First-principles data

CsGeFBr2 (P21/m); HSE06; density: 3.954 g cm⁻³; average nearest-neighbor distance: 2.491 angstrom; unit cell dimension a: 8.420 angstrom; b-axis lattice constant: 4.294 angstrom; unit-cell edge length c: 9.310 angstrom; lattice angle β of the conventional cell: 106.4 deg
cubic MoZn6 (Fm-3m, No. 225); r2SCAN; density: 7.327 g cm⁻³; average nearest-neighbor distance: 2.694 angstrom; unit cell dimension a: 7.621 angstrom; average distance from the Mo site to its 12 nearest neighbors: 2.694 angstrom
hexagonal InNZn2 (P6_3/mmc, No. 194); r2SCAN; density: 7.049 g cm⁻³; average nearest-neighbor distance: 2.347 angstrom; unit cell dimension a: 3.184 angstrom; unit-cell edge length c: 13.93 angstrom; average distance from the Zn site to its 3 nearest neighbors: 2.107 angstrom
La2YCd3 (P-3m1); r2SCAN; density: 6.702 g cm⁻³; average nearest-neighbor distance: 3.294 angstrom; unit cell dimension a: 5.482 angstrom; unit-cell edge length c: 6.701 angstrom; average distance between La and its 8 nearest neighbours: 3.355 angstrom; average distance between Y and its 8 nearest neighbours: 3.357 angstrom
Cd3InAlS6 (R3m); r²SCAN+D3(BJ); density: 4.395 g cm⁻³; average nearest-neighbor distance: 2.473 angstrom; unit cell dimension a: 3.927 angstrom; unit-cell edge length c: 56.99 angstrom; average distance from the Cd site to its 4 nearest neighbors: 2.505 angstrom
tetragonal BiNaO8W2 (I-4, No. 82); r2SCAN; density: 7.609 g cm⁻³; average nearest-neighbor distance: 1.902 angstrom; unit cell dimension a: 5.277 angstrom; unit-cell edge length c: 11.40 angstrom; average distance from the Na site to its 8 nearest neighbors: 2.499 angstrom
rhombohedral ClCsF6 (R-3m, No. 166), +2% axial strain in the [11-20] direction; r2SCAN; density: 3.250 g cm⁻³; average nearest-neighbor distance: 1.975 angstrom; smallest first-neighbour distance of chlorine: 1.794 angstrom; distance from chlorine to the furthest atom in its first coordination sphere: 1.798 angstrom
orthorhombic Au2PtTi (Cmcm, No. 63); r2SCAN; density: 16.23 g cm⁻³; average nearest-neighbor distance: 2.747 angstrom; unit cell dimension a: 5.686 angstrom; b-axis lattice constant: 9.655 angstrom; unit-cell edge length c: 4.747 angstrom; average distance from the Au site to its 12 nearest neighbors: 2.853 angstrom
hexagonal Al2AsTi6 (P-62m, No. 189); r2SCAN; density: 4.619 g cm⁻³; average nearest-neighbor distance: 2.646 angstrom; unit cell dimension a: 7.215 angstrom; unit-cell edge length c: 3.318 angstrom; average distance from the Al site to its 9 nearest neighbors: 2.743 angstrom
monoclinic CsInRbTe2Tl (Pm, No. 6); r2SCAN; density: 5.017 g cm⁻³; average nearest-neighbor distance: 3.284 angstrom; unit cell dimension a: 6.467 angstrom; b-axis lattice constant: 4.866 angstrom; unit-cell edge length c: 16.68 angstrom; lattice angle β of the conventional cell: 90.68 deg
rhombohedral AuBa2Sb (R-3m, No. 166); r2SCAN; density: 6.979 g cm⁻³; average nearest-neighbor distance: 3.578 angstrom; unit cell dimension a: 5.842 angstrom; unit-cell edge length c: 14.33 angstrom; average distance from the Sb site to its 6 nearest neighbors: 3.578 angstrom
hexagonal NbS2Se2Sn (P-6m2, No. 187); r²SCAN+D3(BJ); density: 5.427 g cm⁻³; average nearest-neighbor distance: 2.606 angstrom; unit cell dimension a: 3.525 angstrom; unit-cell edge length c: 12.33 angstrom; average distance from the Nb site to its 6 nearest neighbors: 2.524 angstrom
monoclinic AlLiO8Se2 (C2/m, No. 12); r2SCAN; density: 3.827 g cm⁻³; average nearest-neighbor distance: 1.683 angstrom; unit cell dimension a: 8.010 angstrom; b-axis lattice constant: 5.315 angstrom; unit-cell edge length c: 6.525 angstrom; lattice angle β of the conventional cell: 92.52 deg
cubic C4Ti3V (Pm-3m, No. 221); r2SCAN; density: 5.123 g cm⁻³; average nearest-neighbor distance: 2.142 angstrom; unit cell dimension a: 4.284 angstrom; average distance between Ti and its 6 nearest neighbours: 2.142 angstrom; average distance between V and its 6 nearest neighbours: 2.142 angstrom
orthorhombic BaO6Pt3 (Cmmm, No. 65); r2SCAN; density: 10.45 g cm⁻³; average nearest-neighbor distance: 2.073 angstrom; unit cell dimension a: 7.451 angstrom; b-axis lattice constant: 10.64 angstrom; unit-cell edge length c: 3.282 angstrom; average distance from the Ba site to its 8 nearest neighbors: 2.613 angstrom
Ta2MoIr (P4/mmm); r2SCAN; density: 16.48 g cm⁻³; average nearest-neighbor distance: 2.766 angstrom; unit cell dimension a: 3.233 angstrom; unit-cell edge length c: 6.269 angstrom; average distance from the Ir site to its 8 nearest neighbors: 2.783 angstrom